Calculated properties

| compound | symmetry | method | remark | energy of formation [eV/atom] |
|---|---|---|---|---|
| rhombohedral KZn4P3 | R-3m | r2SCAN | - | -0.40 |
| tetragonal cadmium carbodiimide (CdCN2) | I-42d | MS2 | doubtful: it includes the strain energy of another functional's geometry | 0.20 |
| orthorhombic BaCaAg4Si4 | Cmmm | rMS-RPBEl | - | -0.24 |
| orthorhombic Pb2SrS3 | Immm | SOGGA11 | - | -0.92 |
| MgCdZn2Se2S2 | C2 | r2SCAN | - | -1.03 |
| orthorhombic RbNa2H3 | Immm | r2SCAN | - | -0.26 |
| tetragonal La6Zn4AlIn | I4/mmm | PBEsol | - | -0.32 |
| Fr2Li3Br5 | C2/m | PBEsol | - | -1.73 |
| hexagonal HfTi2B6 | P6/mmm | r2SCAN | - | -1.08 |
| RbBeSb | P-6m2 | r2SCAN | - | -0.33 |
| tetragonal ZnInGaS4 | I-4 | r2SCAN | - | -0.87 |
| Al4N2PAs | P3m1 | PET-OMat-S (machine-learned potential) | - | -0.65 |
| tetragonal Pt5ZnSe | P4/mmm | AM05 | - | -0.16 |
| trigonal MgZn7S6Se2 | P3m1 | PBEsol | - | -0.85 |
| orthorhombic NaLi2Se9 | Imm2 | LAK | doubtful: it includes the strain energy of another functional's geometry | -0.41 |
| trigonal Cu3Al3SeS5 | P31m | SevenNet-0 (machine-learned potential) | - | -0.68 |
| orthorhombic HfNb2CN2 | Immm | r²SCAN+SOC | - | -1.24 |
| monoclinic PoCl | C2/m | r²SCAN+D3(BJ) | - | -0.56 |
| tetragonal Cs2Rb2OIBr | I4mm | PBEsol | - | -1.49 |
| rhombohedral ScAuTe2 | R3m | r2SCAN | - | -0.87 |
| tetragonal Cs2CdMgI2Br4 | I4/mmm | r²SCAN+SOC | doubtful: it includes the strain energy of another functional's geometry | -1.64 |
| orthorhombic germanium carbide (GeC) | Ama2 | HSE06 | - | 0.93 |
| Ta2Pd5RuSi4 | I4/mmm | PBEsol | - | -0.39 |
| Nb3CuN | Pm-3m | r²SCAN+D3(BJ)-ATM+SOC | - | -0.41 |
| tetragonal CaLaSe2 | P4/mmm | HSE06 | doubtful: it includes the strain energy of another functional's geometry | -2.17 |
| orthorhombic ordered Cd0.25Zn0.75S | Amm2 | LDA | doubtful: it includes the strain energy of another functional's geometry | -0.81 |
| La4Rh4PbSi3 | I4mm | OFR2 | doubtful: it includes the strain energy of another functional's geometry | -0.83 |
| orthorhombic CaZnAuAl | Cmc21 | PBEsol | - | -0.53 |
| rhombohedral Mg3ZnSTe3 | R3m | TM | - | -0.82 |
| tetragonal SnPtO4 | I41md | r2SCAN | - | -1.23 |
| cubic ordered In0.875Al0.125 | Fm-3m | PET-MAD-S 1.6 (machine-learned potential) | - | 0.08 |
| hexagonal HfTa2 | P-6m2 | rev-vdW-DF2 | - | 0.25 |